Calculated properties

Crystal & Symmetry & Method & Result \\
\hline
Sr2PtGeN & P2_1/m & r2SCAN & distance between the nearest germanium and nitrogen atoms 1.85 Å; distance between the nearest platinum and germanium atoms 2.38 Å; distance between the nearest strontium and nitrogen atoms 2.52 Å \\
Rb3Hg2NiF9 & P-3m1 & r²SCAN+U & distance between the nearest nickel and fluorine atoms 2.01 Å; distance between the nearest mercury and fluorine atoms 2.27 Å; distance between the nearest rubidium and fluorine atoms 3.08 Å \\
CaScGa & P4/nmm & r2SCAN & distance between the nearest scandium and gallium atoms 2.78 Å; distance between the nearest calcium and gallium atoms 3.00 Å \\
HgAlCl5 & P-1 & r²SCAN+rVV10 & distance between the nearest aluminum and chlorine atoms 2.12 Å; distance between the nearest mercury and chlorine atoms 2.35 Å \\
TaV2Ge6 & C222 & r2SCAN & closest Ge–Ge contact distance 2.57 Å; distance between the nearest vanadium and germanium atoms 2.59 Å; distance between the nearest tantalum and germanium atoms 2.67 Å \\
CuTiSn2S5 & Cmc2_1 & r²SCAN+rVV10 & distance between the nearest copper and sulfur atoms 2.27 Å; distance between the nearest titanium and sulfur atoms 2.39 Å; distance between the nearest tin and sulfur atoms 2.56 Å \\
Ca2La3Rh2 & C2/m & r2SCAN & distance between the nearest lanthanum and rhodium atoms 2.85 Å; distance between the nearest calcium and rhodium atoms 3.06 Å \\
SrPd4P2 & P4_2/mnm & r2SCAN & distance between the nearest palladium and phosphorus atoms 2.42 Å; distance between the nearest strontium and phosphorus atoms 3.10 Å \\
Cr2Rh9Cu & P4/mmm & r2SCAN & distance between the nearest chromium and rhodium atoms 2.63 Å; closest Rh–Rh contact distance 2.66 Å; distance between the nearest rhodium and copper atoms 2.67 Å \\
La5NiFe4O15 & C2/m & r²SCAN+U & distance between the nearest iron and oxygen atoms 1.92 Å; distance between the nearest nickel and oxygen atoms 1.97 Å; distance between the nearest lanthanum and oxygen atoms 2.37 Å \\
Sc2FeRu5Si2 & P4/mbm & r2SCAN & distance between the nearest ruthenium and silicon atoms 2.33 Å; distance between the nearest iron and ruthenium atoms 2.60 Å; distance between the nearest scandium and silicon atoms 2.71 Å \\
C12H30N2O14 & P-1 & r²SCAN+rVV10 & distance between the nearest hydrogen and oxygen atoms 0.98 Å; distance between the nearest carbon and hydrogen atoms 1.09 Å; distance between the nearest oxygen and nitrogen atoms 1.22 Å; distance between the nearest carbon and oxygen atoms 1.42 Å \\
SrYGa & Pnma & r2SCAN & distance between the nearest yttrium and gallium atoms 2.96 Å; distance between the nearest strontium and gallium atoms 3.26 Å \\
KNI & P2_1/c & r²SCAN+rVV10 & closest N–N contact distance 1.09 Å; distance between the nearest potassium and nitrogen atoms 3.01 Å; distance between the nearest potassium and iodine atoms 3.46 Å \\
BaPd2Zn & Pmmn & r2SCAN & distance between the nearest palladium and zinc atoms 2.59 Å; distance between the nearest barium and palladium atoms 3.24 Å \\
Rb4Tl3AgBr8 & R-3m & r²SCAN+rVV10 & distance between the nearest silver and bromine atoms 3.03 Å; distance between the nearest thallium and bromine atoms 3.28 Å; distance between the nearest rubidium and bromine atoms 3.34 Å \\